First-principles data

Crystal & Space group & System & Method & Remark & Result & experiment \\
\hline
SnO2 & P6222 & - & HSE06@PBE & - & calculated band gap 3.53 eV & SnO2 (phase not stated): band gap = 3.6 eV (bulk, approximate) \\
Ge6SSe2Te3 & C2 & (001) biaxial strain, ε = -0.5% & HSE06@PBE & doubtful: the step to a band edge, which was taken from another method's bands, may not hold here & calculated band gap 0.55 eV & - \\
Ca2FeTaO6 & P4/mmm & - & LAK & - & density of states within about 0.2 eV of the Fermi level 0.072 states/eV per atom; spin polarisation near the Fermi level -47.73 % & - \\
L12 MnPt3 & - & - & TPSS & - & net magnetic moment 1.07 μB/atom & saturation moment per atom = 1.01 μB (Cu3Au type, 0 K, ordered state) \\